orthorhombic Pd4La3Si4 (space group Immm, orthorhombic) (r2SCAN-optimized geometry with lattice parameters a < b < c) was studied in r²SCAN + Boltzmann transport with a constant mean free path (remark: this method missed its lab check; so anisotropic that a polycrystal's value can lie far from the mean), where its normal Hall coefficient at 295 K (low field along a, negative for n-type conduction) equals 3.60 ×10⁻¹⁰ m³/C, its ordinary Hall effect (OHE) coefficient in a weak b-axis magnetic field at 295 K (negative for electrons) equals 1.10 ×10⁻¹⁰ m³/C, its ordinary part of the weak-field Hall coefficient at 295 K for H//c (R_H < 0 if electron-like) equals -0.774 ×10⁻¹⁰ m³/C and its direction-averaged ordinary low-field Hall coefficient R_H at 295 K (negative for electrons) equals 1.31 ×10⁻¹⁰ m³/C.

rhombohedral Rh3La (space group R-3m, rhombohedral) (at the r2SCAN equilibrium geometry) was studied in HSE06 + Boltzmann transport with a constant relaxation time (remark: the same calculation in r2SCAN missed its lab check on Hall coefficients for a constant mean free path), where its normal Hall coefficient at 295 K (low field along a, negative for n-type conduction) equals 0.456 ×10⁻¹⁰ m³/C, its ordinary part of the weak-field Hall coefficient at 295 K for H//c (R_H < 0 if electron-like) equals 1.66 ×10⁻¹⁰ m³/C and its direction-averaged ordinary low-field Hall coefficient R_H at 295 K (negative for electrons) equals 0.857 ×10⁻¹⁰ m³/C.

Within r²SCAN + Boltzmann transport with a constant mean free path, Ni3Si (space group Pm-3m) (r2SCAN structure) (remark: this method missed its lab check; the mean Hall coefficient's sign depends on the scattering that is assumed; the bands' parts of the mean Hall coefficient nearly cancel, so unequal scattering could change even its sign) is found to have an ordinary low-field Hall coefficient R_H at 295 K (negative for electrons) of 1.05 ×10⁻¹⁰ m³/C.

cubic InAgLi2 (space group F-43m, cubic) (at the r2SCAN equilibrium geometry) was studied in HSE06 + Boltzmann transport with a constant mean free path (remark: the same calculation in r2SCAN missed its lab check), where its ordinary low-field Hall coefficient R_H at 295 K (negative for electrons) equals 0.668 ×10⁻¹⁰ m³/C.

Within r²SCAN + Boltzmann transport with a constant relaxation time, orthorhombic Cu4Lu3Si4 (space group Immm, orthorhombic) (r2SCAN-optimized geometry with lattice parameters a < b < c) (remark: this method missed its lab check on Hall coefficients for a constant mean free path; a component's sign depends on the scattering that is assumed; so anisotropic that a polycrystal's value can lie far from the mean) is found to have a normal Hall coefficient at 295 K (low field along a, negative for n-type conduction) of 5.00 ×10⁻¹⁰ m³/C, an ordinary Hall effect (OHE) coefficient in a weak b-axis magnetic field at 295 K (negative for electrons) of -1.29 ×10⁻¹⁰ m³/C, an ordinary part of the weak-field Hall coefficient at 295 K for H//c (R_H < 0 if electron-like) of 9.80 ×10⁻¹⁰ m³/C and a direction-averaged ordinary low-field Hall coefficient R_H at 295 K (negative for electrons) of 4.50 ×10⁻¹⁰ m³/C.

Within PBEsol + Boltzmann transport with a constant mean free path, Li4RhH5 (space group I4/mmm) (r2SCAN structure) (remark: the same calculation in r2SCAN missed its lab check) is found to have a normal Hall coefficient at 295 K (low field along a, negative for n-type conduction) of -0.011 ×10⁻¹⁰ m³/C, an ordinary part of the weak-field Hall coefficient at 295 K for H//c (R_H < 0 if electron-like) of -6.26 ×10⁻¹⁰ m³/C and a direction-averaged ordinary low-field Hall coefficient R_H at 295 K (negative for electrons) of -2.09 ×10⁻¹⁰ m³/C.

orthorhombic Lu3Ge4 (space group Cmcm, orthorhombic) (r2SCAN-optimized geometry with lattice parameters a < b < c) was studied in HSE06 + Boltzmann transport with a constant relaxation time (remark: the same calculation in r2SCAN missed its lab check on Hall coefficients for a constant mean free path), where its normal Hall coefficient at 295 K (low field along a, negative for n-type conduction) equals 5.57 ×10⁻¹⁰ m³/C, its ordinary Hall effect (OHE) coefficient in a weak b-axis magnetic field at 295 K (negative for electrons) equals 10.4 ×10⁻¹⁰ m³/C, its ordinary part of the weak-field Hall coefficient at 295 K for H//c (R_H < 0 if electron-like) equals 8.44 ×10⁻¹⁰ m³/C and its direction-averaged ordinary low-field Hall coefficient R_H at 295 K (negative for electrons) equals 8.13 ×10⁻¹⁰ m³/C.

cubic Os4BaSb12 (space group Im-3, cubic) (at the r2SCAN equilibrium geometry) was studied in PBEsol + Boltzmann transport with a constant relaxation time (remark: the same calculation in r2SCAN missed its lab check on Hall coefficients for a constant mean free path), where its ordinary low-field Hall coefficient R_H at 295 K (negative for electrons) equals 2.46 ×10⁻¹⁰ m³/C.

Sc4Ir7Si6 (space group Im-3m) (r2SCAN structure) was studied in r²SCAN + SOC + Boltzmann transport with a constant mean free path (remark: the same calculation in r2SCAN missed its lab check; the mean Hall coefficient's sign depends on the scattering that is assumed), where its ordinary low-field Hall coefficient R_H at 295 K (negative for electrons) equals -0.184 ×10⁻¹⁰ m³/C.

Within r²SCAN + Boltzmann transport with a constant relaxation time, hexagonal AuYGe (space group P63mc, hexagonal) (at the r2SCAN equilibrium geometry) (remark: this method missed its lab check on Hall coefficients for a constant mean free path; the mean Hall coefficient's sign depends on the scattering that is assumed; so anisotropic that a polycrystal's value can lie far from the mean) is found to have a normal Hall coefficient at 295 K (low field along a, negative for n-type conduction) of 188 ×10⁻¹⁰ m³/C, an ordinary part of the weak-field Hall coefficient at 295 K for H//c (R_H < 0 if electron-like) of 216 ×10⁻¹⁰ m³/C and a direction-averaged ordinary low-field Hall coefficient R_H at 295 K (negative for electrons) of 197 ×10⁻¹⁰ m³/C.

orthorhombic GaNi2Lu6 (space group Immm, orthorhombic) (r2SCAN-optimized geometry with lattice parameters a < b < c) was studied in HSE06 + Boltzmann transport with a constant relaxation time (remark: the same calculation in r2SCAN missed its lab check on Hall coefficients for a constant mean free path; a component's sign depends on the scattering that is assumed), where its normal Hall coefficient at 295 K (low field along a, negative for n-type conduction) equals -1.42 ×10⁻¹⁰ m³/C, its ordinary Hall effect (OHE) coefficient in a weak b-axis magnetic field at 295 K (negative for electrons) equals 15.0 ×10⁻¹⁰ m³/C, its ordinary part of the weak-field Hall coefficient at 295 K for H//c (R_H < 0 if electron-like) equals 7.17 ×10⁻¹⁰ m³/C and its direction-averaged ordinary low-field Hall coefficient R_H at 295 K (negative for electrons) equals 6.92 ×10⁻¹⁰ m³/C.

hexagonal RuZrP (at the r2SCAN equilibrium geometry) was studied in r²SCAN + SOC + Boltzmann transport with a constant mean free path (remark: the same calculation in r2SCAN missed its lab check; a component's sign depends on the scattering that is assumed; so anisotropic that a polycrystal's value can lie far from the mean), where its normal Hall coefficient at 295 K (low field along a, negative for n-type conduction) equals 0.098 ×10⁻¹⁰ m³/C, its ordinary part of the weak-field Hall coefficient at 295 K for H//c (R_H < 0 if electron-like) equals 20.3 ×10⁻¹⁰ m³/C and its direction-averaged ordinary low-field Hall coefficient R_H at 295 K (negative for electrons) equals 6.82 ×10⁻¹⁰ m³/C.